Computed values

rhombohedral LiFeS2 in R3m by r2SCANh -> net magnetic moment μ 0.00 μB per atom
monoclinic Zn2Ga3Ge5 in C2 by r2SCAN -> formation energy per atom 0.08 eV/atom
orthorhombic Mg2VO3 in Ibam by r2SCAN+U -> shear modulus μ 123 GPa, Young's modulus 298 GPa
trigonal Mg2CoSe3 in P-3m1 by r2SCAN+rVV10 (remark: the magnetic order is undecided) -> maximum local magnetic moment 2.22 μB, Js 0.17 T, magnitude of the spin polarisation P at the Fermi energy 21 %, min(E_non-FM) − EFM 0.0 meV per magnetic atom